Calculated properties

[r2SCAN] low-density amorphous InGaZnO₄ (5.24 g/cm³), O atom (bonded to 2 In, 1 Ga and 1 Zn; 2.60 Å from the defect) at an O vacancy (charge +2; the missing O was bonded to 2 In and 2 Zn; nearest metals In at 2.4 Å, Zn at 2.4 Å, Zn at 2.5 Å, In at 2.7 Å and Ga at 3.4 Å) (remark: such values missed their lab check; a learned potential made the glass): ¹⁷O quadrupole coupling C_Q (eQV_zz/h) = -1.93 MHz, asymmetry η_Q of the quadrupole coupling tensor = 0.07